Simulation summary

cubic In2O3, N-on-O substitution, -1 charge state, 1 × 10²⁰ defects per cm³, excluding phonon scattering by free carriers; HSE06 (partly with r2SCAN force constants) + T-matrix and Boltzmann transport (remark: the same calculation in r2SCAN missed its lab check on dopants that give free carriers); phonon thermal conductivity at room temperature with the defect's mass mismatch but unchanged force constants 12.8 W/mK
rutile SnO2 (P4_2/mnm), Ga-on-Sn substitution, +1 charge state, 1 × 10²⁰ defects per cm³, excluding phonon scattering by free carriers; HSE06 (partly with r2SCAN force constants) + T-matrix and Boltzmann transport (remark: the same calculation in r2SCAN missed its lab check on dopants that give free carriers; the defect's scattering is probably a little low); in-plane (⊥ c) lattice thermal conductivity at room temperature 28.3 W/mK; lattice thermal conductivity along the c axis at room temperature 39.0 W/mK
InP (indium phosphide), C-on-In substitution, 1E20 defects/cm3 of charge -1, C relaxes away from the ideal site, phonon scattering by carriers not included; r2SCAN + T-matrix and Boltzmann transport (remark: this method missed its lab check on dopants that give free carriers; rough, as its electronic state depends on the k-points); phonon thermal conductivity at room temperature with the defect's mass mismatch but unchanged force constants 33.5 W/mK
alpha-Al2O3 (R-3c), interstitial F atom, q = +1, without phonon-carrier scattering, orientational average; HSE06 (partly with r2SCAN force constants) + T-matrix and Boltzmann transport (remark: the same calculation in r2SCAN missed its lab check on dopants that give free carriers; the defect's scattering is probably a little low; may not be converged in the phonon mesh); lattice thermal conductivity κ_L (300 K, 1e17 defects/cm³) 37.3 W/mK; phonon thermal conductivity at room temperature and a defect density of 1 × 10¹⁸ cm⁻³ 37.2 W/mK; lattice heat conductivity for 1 × 10¹⁹ defects per cubic centimeter at room temperature 35.9 W/mK; lattice heat conductivity for 1 × 10²⁰ defects per cubic centimetre at room temperature 28.2 W/mK; lattice thermal conductivity κ_L (300 K, 1e21 defects/cm³) 13.8 W/mK
diamond cubic Si (Fd-3m), Sr on Si's site, charge +1, 1 unpaired electron, Sr relaxed off the site, no free-carrier scattering, 1e20 defects/cm³; HSE06 (partly with r2SCAN force constants) + T-matrix and Boltzmann transport (remark: the same calculation in r2SCAN missed its lab check on dopants that give free carriers; leaves out scattering by the defect's spin or reorientation; rough, as its spin state depends on the k-points; rough, as an atom is too loosely held to be harmonic); k_L (T = 300 K, boundary scattering length 20 nm) 11.5 W/mK; k_L (T = 300 K, boundary scattering length 100 nm) 19.0 W/mK; k_L (T = 300 K, boundary scattering length 1000 nm) 25.0 W/mK
InAs (indium arsenide), H-on-As substitution, q = 0, H displaced into an interstitial–vacancy-like geometry, n_def = 1 × 10²⁰ cm⁻³; PBEsol (partly with r2SCAN force constants) + T-matrix and Boltzmann transport (remark: the same calculation in r2SCAN missed its lab check; from a small supercell, whose images affect the defect strongly; the host's gap nearly or wholly closes in this functional; rough, as a distortion around the defect is nearly unstable); phonon thermal conductivity at room temperature with the defect's mass mismatch but unchanged force constants 18.0 W/mK; lattice thermal conductivity at room temperature with defect scattering from force-constant changes only 7.94 W/mK
AlN (aluminum nitride), interstitial Pt atom, neutral defect, directionally averaged; HSE06 (partly with r2SCAN force constants) + T-matrix and Boltzmann transport (remark: the same calculation in r2SCAN missed its lab check); lattice thermal conductivity κ_L (300 K, 1e17 defects/cm³) 337 W/mK; phonon thermal conductivity at room temperature and a defect density of 1 × 10¹⁸ cm⁻³ 314 W/mK; lattice heat conductivity for 1 × 10¹⁹ defects per cubic centimeter at room temperature 219 W/mK; lattice heat conductivity for 1 × 10²⁰ defects per cubic centimetre at room temperature 77.0 W/mK
ZnSe (zinc selenide), P-on-Se substitution, defect charge -1, carrier-phonon scattering not included; HSE06 (partly with r2SCAN force constants) + T-matrix and Boltzmann transport (remark: the same calculation in r2SCAN missed its lab check on dopants that give free carriers; the defect's scattering is probably a little low); lattice thermal conductivity κ_L (300 K, 1e17 defects/cm³) 17.5 W/mK; phonon thermal conductivity at room temperature and a defect density of 1 × 10¹⁸ cm⁻³ 17.5 W/mK; lattice heat conductivity for 1 × 10¹⁹ defects per cubic centimeter at room temperature 17.3 W/mK; lattice heat conductivity for 1 × 10²⁰ defects per cubic centimetre at room temperature 15.5 W/mK; lattice thermal conductivity κ_L (300 K, 1e21 defects/cm³) 10.4 W/mK
beta-Ga2O3 (C2/m), Ba on Ga's site, tetrahedral Ga site, charge -1, no free-carrier scattering, averaged over directions; HSE06 (partly with r2SCAN force constants) + T-matrix and Boltzmann transport (remark: the same calculation in r2SCAN missed its lab check on dopants that give free carriers; the defect's scattering is probably a little low); lattice thermal conductivity κ_L (300 K, 1e17 defects/cm³) 16.2 W/mK; phonon thermal conductivity at room temperature and a defect density of 1 × 10¹⁸ cm⁻³ 16.0 W/mK; lattice heat conductivity for 1 × 10¹⁹ defects per cubic centimeter at room temperature 14.5 W/mK; lattice heat conductivity for 1 × 10²⁰ defects per cubic centimetre at room temperature 9.77 W/mK; lattice thermal conductivity κ_L (300 K, 1e21 defects/cm³) 4.28 W/mK
rhombohedral ZnInGaO4 (zinc indium gallium oxide) (R3m), Mn-on-Zn substitution, orientationally averaged, ordered configuration, +3 charge state with 2 unpaired electrons, without scattering by free carriers; HSE06 (partly with r2SCAN force constants) + T-matrix and Boltzmann transport (remark: the same calculation in r2SCAN missed its lab check on dopants that give free carriers; the defect's scattering is probably a little low; leaves out scattering by the defect's spin or reorientation; the real, disordered material conducts heat much less well); lattice thermal conductivity κ_L (300 K, 1e17 defects/cm³) 24.6 W/mK; phonon thermal conductivity at room temperature and a defect density of 1 × 10¹⁸ cm⁻³ 24.3 W/mK; lattice heat conductivity for 1 × 10¹⁹ defects per cubic centimeter at room temperature 22.4 W/mK; lattice heat conductivity for 1 × 10²⁰ defects per cubic centimetre at room temperature 16.0 W/mK; lattice thermal conductivity κ_L (300 K, 1e21 defects/cm³) 8.65 W/mK
cubic C (Fd-3m), Mo on a lattice site, 1E20 defects/cm3 of charge +2, Mo relaxes away from the ideal site, phonon scattering by carriers not included; r2SCAN + T-matrix and Boltzmann transport (remark: this method missed its lab check on dopants that give free carriers); k_L (T = 300 K, boundary scattering length 20 nm) 55.9 W/mK; k_L (T = 300 K, boundary scattering length 100 nm) 128 W/mK; k_L (T = 300 K, boundary scattering length 1000 nm) 211 W/mK
4H-SiC (P6_3mc), Re-on-Si substitution, hexagonal Si position in the 4H lattice, charge q = +1, 2 unpaired e⁻, free-carrier scattering omitted, directional avg.; r2SCAN + T-matrix and Boltzmann transport (remark: this method missed its lab check on dopants that give free carriers; the defect's scattering is probably a little low; leaves out scattering by the defect's spin or reorientation; rough, as it's largely extrapolated to long waves); lattice thermal conductivity κ_L (300 K, 1e21 defects/cm³) 39.0 W/mK